At the PBEsol, harmonic level, In1 Na1 Sn1 Te4 (space group I-4) (element: In) shows a lowest ω_opt(Γ) (PBEsol, negative if imaginary) of 35 cm^-1, a highest Γ-point phonon frequency without LO-TO splitting (PBEsol) of 185 cm^-1, a PBEsol frequency of the softest cell-doubling mode (negative values denote imaginary modes) of 12 cm^-1, a largest imaginary phonon frequency from PBEsol (shown as negative, 0 if none) of 0 cm^-1, an upper edge of the PBEsol phonon spectrum of 191 cm^-1 and a centroid of the PBEsol phonon density of states of 102 cm^-1.
According to DFT (r2SCAN), Os1 Ta1 (space group P4/mmm) has an average volume per atom of 16.0 Å^3/atom.
At the DFT (PBEsol) level, NdIrSi3 (space group I4mm) shows a direction-averaged CLTE (PBEsol, full QHA, T = 300 K) of 8.6 ppm/K.
At the a calculation of effective masses (r²SCAN on HSE06's structure, without spin-orbit coupling) level, inverse spinel MgGa2O4 (space group Imma) shows a smallest principal effective mass of holes of 0.76 m₀, a hole effective mass in the heaviest direction of 16.41 m₀, a vertical energy spacing from the valence band edge to the next band below of 0.15 eV, a minimum energy separation to the next conduction band for states near the CBM of 2.60 eV and a minimum VB1–VB2 splitting over states near the VBM of 0.07 eV.